Calculated properties

- thermal ALD of platinum films on Pt(111) from [Pt(acac)2] with consecutive CH$_3$CH$_2$I and H$_2$ exposures, doses: 10 Pa for 2 s then 100 Pa for 10 s then 100 Pa for 10 s, with 5 s purges, acac: acetylacetonate: a mean-field microkinetic model on r2SCAN+rVV10//rev-vdW-DF2 (worse than guessing on published processes) (remark: this model missed its lab check; the model has no sink for the precursor's carbon, so any that stays limits growth; self-limited growth) net Pt growth per cycle at 200 °C 0.37 atoms/nm², net Pt growth per cycle at 300 °C 1.8 atoms/nm², net Pt growth per cycle at 400 °C 1.5 atoms/nm²